{"formula": "gas-phase dissociative ionization e⁻ + CH2=CMeCOOMe → CH3OC(O)CCH2 + CH3⁺ + 2 e⁻", "case": "parent molecule: methyl methacrylate", "xc": "PBE0-D3(BJ)//ωB97X-D3(BJ)", "thermochemical onset at 0 K [eV]": 14.22}
{"formula": "gas-phase dissociative electron attachment e⁻ + MoCl4(NMe2) → MoCl4⁻ + NMe2", "xc": "r2SCAN-D4//ωB97X-D3(BJ)", "remark": "not checked against measurements", "thermochemical onset at 0 K [eV]": -0.72}
{"formula": "the gas-phase dissociative electron attachment e⁻ + HfF3(NH3) → HfF2(NH3) + F⁻", "xc": "B2GP-PLYP-D3(BJ)//ωB97X-D3(BJ)", "remark": "not checked against measurements; the spin-orbit correction may lower a closed shell slightly too much", "thermochemical onset at 0 K [eV]": 3.34}
{"formula": "the gas-phase dissociative ionization e⁻ + Ru(CO)(N2) → Ru(N2) + CO⁺ + 2 e⁻", "xc": "r2SCAN-D4//ωB97X-D3(BJ)", "remark": "not checked against measurements", "thermochemical onset at 0 K [eV]": 16.38}
{"formula": "gas-phase dissociative ionization e⁻ + EtOH → CH3CHOH⁺ + H + 2 e⁻", "case": "parent molecule: ethanol", "xc": "CCSD(T)//ωB97X-D3(BJ)", "thermochemical onset at 0 K [eV]": 10.74}
{"formula": "gas-phase dissociative ionization e⁻ + AlCl2(OiPr) → AlCl2 + OiPr⁺ (rearranged) + 2 e⁻", "xc": "PBE0-D3(BJ)//ωB97X-D3(BJ)", "remark": "not checked against measurements", "thermochemical onset at 0 K [eV]": 10.28}
{"formula": "gas-phase electron–SbClBr2 collision process yielding the SbBr2⁺ fragment ion, a neutral Cl atom and 2 free electrons", "xc": "ωB97M-V//ωB97X-D3(BJ)", "remark": "not checked against measurements", "thermochemical onset at 0 K [eV]": 11.42}
{"formula": "the gas-phase dissociative ionization e⁻ + EtCOOH → CH3CHC(O)OH + H⁺ + 2 e⁻", "case": "parent molecule: propionic acid", "xc": "CCSD(T)//ωB97X-D3(BJ)", "thermochemical onset at 0 K [eV]": 17.58}
{"formula": "electron-induced cleavage of a free AlCl(PH3) molecule into neutral AlCl, the PH3⁺ fragment ion and 2 outgoing electrons", "xc": "ωB97M-V//ωB97X-D3(BJ)", "remark": "not checked against measurements", "thermochemical onset at 0 K [eV]": 9.93}
{"formula": "the gas-phase dissociative ionization e⁻ + iPrCpH → C5H5⁺ (SMILES [C]1=CC=CC1) + iPr + 2 e⁻", "case": "parent molecule: 1-isopropylcyclopentadiene", "xc": "r2SCAN-D4//ωB97X-D3(BJ)", "remark": "a ground state's spin is unsure", "thermochemical onset at 0 K [eV]": 12.45}
{"formula": "gas-phase electron–CoHF collision process yielding the CoH⁺ fragment ion, a neutral F atom and 2 free electrons", "xc": "PBE0-D3(BJ)//ωB97X-D3(BJ)", "remark": "not checked against measurements", "thermochemical onset at 0 K [eV]": 12.89}
{"formula": "gas-phase ion-pair formation e⁻ + P(OEt) → P⁻ + OEt⁺ (rearranged) + e⁻", "xc": "ωB97M-V//ωB97X-D3(BJ)", "remark": "not checked against measurements", "thermochemical onset at 0 K [eV]": 8.80}
{"formula": "gas-phase ion-pair formation e⁻ + 1,4-C6H4(NH2)2 → C6H7N2⁺ (SMILES [NH]c1ccc(N)cc1) + H⁻ + e⁻", "case": "parent molecule: 1,4-diaminobenzene", "xc": "CCSD(T)//ωB97X-D3(BJ)", "remark": "not checked against measurements", "thermochemical onset at 0 K [eV]": 9.51}
{"formula": "gas-phase dissociative electron attachment e⁻ + Cu(acac)(NH3) → Cu(NH3)⁻ + acac", "case": "acac: acetylacetonato", "xc": "ωB97M-V//ωB97X-D3(BJ)", "remark": "not checked against measurements", "thermochemical onset at 0 K [eV]": 3.80}
{"formula": "electron-impact dissociative attachment of CFI gas forming CF and I⁻", "xc": "B2GP-PLYP-D3(BJ)//ωB97X-D3(BJ)", "remark": "not checked against measurements", "thermochemical onset at 0 K [eV]": -1.08}
{"formula": "gas-phase ion-pair formation e⁻ + Mo(cod) → Mo⁻ + cod⁺ + e⁻", "case": "cod: 1,5-cyclooctadiene", "xc": "PBE0-D3(BJ)//ωB97X-D3(BJ)", "remark": "not checked against measurements", "thermochemical onset at 0 K [eV]": 9.76}
{"formula": "dissociative electron ionisation of an isolated OsF4 molecule giving neutral OsF3, F⁺ and 2 outgoing electrons", "xc": "B2GP-PLYP-D3(BJ)//ωB97X-D3(BJ)", "remark": "not checked against measurements; a ground state's spin is unsure", "thermochemical onset at 0 K [eV]": 21.61}
{"formula": "electron-induced cleavage of a free Rh(SiH3)(CO)3 molecule into neutral Rh(CO)3, the SiH3⁺ fragment ion and 2 outgoing electrons", "xc": "PBE0-D3(BJ)//ωB97X-D3(BJ)", "remark": "not checked against measurements", "thermochemical onset at 0 K [eV]": 11.00}
{"formula": "gas-phase dissociative electron attachment e⁻ + AsH2(NHMe) → AsH(NHMe) + H⁻", "xc": "CCSD(T)//ωB97X-D3(BJ)", "remark": "not checked against measurements", "thermochemical onset at 0 K [eV]": 2.19}
{"formula": "gas-phase ion-pair formation e⁻ + Mo(cod)(CO) → Mo(CO)⁻ + cod⁺ + e⁻", "case": "cod: 1,5-cyclooctadiene", "xc": "r2SCAN-D4//ωB97X-D3(BJ)", "remark": "not checked against measurements; the double hybrid and the other functionals disagree; a ground state's spin is unsure", "thermochemical onset at 0 K [eV]": 10.31}
{"formula": "gas-phase dissociative electron attachment e⁻ + HfCp(OMe) → HfCp + OCH3⁻", "xc": "r2SCAN-D4//ωB97X-D3(BJ)", "remark": "not checked against measurements", "thermochemical onset at 0 K [eV]": 3.77}
{"formula": "fragmentation of an isolated W(CO)4(NH3) molecule into W(CO)3(NH3)⁻ and CO upon electron attachment", "xc": "B2GP-PLYP-D3(BJ)//ωB97X-D3(BJ)", "remark": "not checked against measurements", "thermochemical onset at 0 K [eV]": 0.86}
{"formula": "electron-impact ion-pair formation from gas-phase WOCl giving WO⁺ and Cl⁻", "xc": "B2GP-PLYP-D3(BJ)//ωB97X-D3(BJ)", "remark": "not checked against measurements", "thermochemical onset at 0 K [eV]": 8.84}
{"formula": "gas-phase dissociative electron attachment e⁻ + BMe2(NEt2) → BMe2 + NEt2⁻", "xc": "B2GP-PLYP-D3(BJ)//ωB97X-D3(BJ)", "remark": "not checked against measurements", "thermochemical onset at 0 K [eV]": 4.56}